Calculated properties

2H-WS2 (space group P63/mmc), In on W's site / DD-RSH-CAM / In–S nearest-neighbour bond length for charge 0 2.55 Å / off-centre displacement of the In atom at charge 0 0.05 Å / In–S nearest-neighbour bond length for charge -1 2.53 Å / off-centre displacement of the In atom at charge -1 0.05 Å
2H-MoS2 (space group P63/mmc), In on Mo's site / DD-RSH-CAM / In–S nearest-neighbour bond length for charge 0 2.55 Å / off-centre displacement of the In atom at charge 0 0.05 Å / In–S nearest-neighbour bond length for charge -1 2.55 Å / off-centre displacement of the In atom at charge -1 0.04 Å / In–S nearest-neighbour bond length for charge -2 2.53 Å / off-centre displacement of the In atom at charge -2 0.05 Å